DFT results

Calculations on tetragonal Zr-Ag compound Zr2Ag3 (I4/mmm) with r2SCAN yield a unit-cell edge length a of 3.358 Å, a c-axis length of 17.43 Å, a theoretical density of 8.551 g/cc, a mean nearest-neighbour distance of 2.896 Å and a shortest nearest-neighbor distance of 2.840 Å.

Calculations on the (100) surface of GdVO4 (I41/amd) (3.6 Å film) with HSE06 yield a calculated band-gap energy of 4.85 eV.

With r2SCAN, we obtain for tetragonal ordered Mg2.5Zn0.5Ga2 (P4/mmm) a calculated band-gap energy of 0.00 eV.

With PBEsol, we obtain for Ba substituting for La in LaIn2Sn (P4/mmm) (1 in 8) an electronic density of states near the Fermi level (within about 0.4 eV) of 0.508 states/eV per atom.